DFT results

With r2SCAN, we obtain for Ti6MnGe (space group P21/m) (remark: the magnetic order is undecided) a largest atomic magnetic moment of 3.38 μ_B, a volume magnetization μ_0M of 0.15 T, a magnitude of the spin polarization at the Fermi level of 25 % and an energy change from FM to the most stable non-FM ordering of 2 meV per magnetic atom.
Calculations on HfWO4 (space group P21/c) with r2SCAN yield a density of 9.98 g/cm³, an energy above the lowest-energy combination of other phases of 29 meV/atom, an energy of cohesion of 7.21 eV per atom and a total density of states (TDOS) at E_F of 0.07 per eV per atom.
With derived from AFQMC on cohesion (with the RPA's size correction), we obtain for LiMgMoN3 (space group Cc) a cohesive energy gain due to electron correlation of 2.80 eV per atom.
With r2SCAN+rVV10, we obtain for NaAlTe2 (space group I-42d) a density of 3.84 g/cm³ and an energy of cohesion of 3.27 eV per atom.
Calculations on Ti5SiSb2 (space group Pnma) with r2SCAN (remark: the crystal is unstable) yield an energy release (−ΔE) on reactive uptake of H2 of 1.22 eV per molecule.
With r2SCAN, we obtain for Mn8Si (space group Cmcm) an E_f of -0.08 eV per atom.
With r2SCAN, we obtain for Hf3Mn2GaN (space group Fd-3m) a bulk modulus B of 139 GPa.
Calculations on LiHg2InS4 (space group I-4) with r2SCAN+rVV10 yield a density of 5.67 g/cm³, an energy above the lowest-energy combination of other phases of 23 meV/atom and an energy of cohesion of 2.92 eV per atom.
With r2SCAN+rVV10, we obtain for GeMoO5 (space group P-1) an E_f of -1.97 eV per atom.
Calculations on Sc3Pt3Si2 (space group Cmcm) with r2SCAN yield a calculated energy gap of 0.00 eV.
Calculations on CuAuTa2Se5 (space group Pm) with r2SCAN+rVV10 yield an E_f of -0.59 eV per atom.
With PBEsol+DMFT at 600 K with a fixed double counting, paramagnetic, we obtain for TaNb4Fe4Si4 (space group I4/m) (double counting: fixed, bands: pbesol, kelvin: 600) a DMFT-calculated electronic gap of the paramagnet of 0.0 eV, a DFT+DMFT mass enhancement factor of 2.04, a γ per formula unit (DMFT) of 54.1 mJ/(mol K²), a largest screened local moment along one axis from paramagnetic DMFT of 0.95 μ_B and a largest instantaneous local magnetic moment along one axis from DMFT of 2.00 μ_B.
With r2SCAN+rVV10, we obtain for BPSe3 (space group P-3) an average volume per atom of 22.8 Å3/atom.
With r2SCAN, we obtain for MnZr3N5 (space group P1) a largest atomic magnetic moment of 3.22 μ_B, a volume magnetization μ_0M of 0.00 T and an energy change from FM to the most stable non-FM ordering of -36 meV per magnetic atom.
With r2SCAN+rVV10, we obtain for Cu2Se3 (space group P3m1) a density of 6.03 g/cm³, an energy above the lowest-energy combination of other phases of 26 meV/atom, an energy of cohesion of 3.41 eV per atom and a total density of states (TDOS) at E_F of 0.59 per eV per atom.
With r2SCAN, we obtain for LiHf4B6 (space group P-6m2) a density of 9.72 g/cm³, an energy of cohesion of 6.64 eV per atom and a total density of states (TDOS) at E_F of 0.187 per eV per atom.